La2Cu3Au2 (space group C2/m, No. 12) was studied in r²SCAN, where its volume equals 21.3 Å³ per atom.